{"formula": "Cu2CdGeSe2S2", "sg": "P1, #1", "xc": "r2SCANh", "energy of mixing from Cu2CdGeSe4 and Cu2CdGeS4 in the I-4 structure [meV/atom]": 3.513}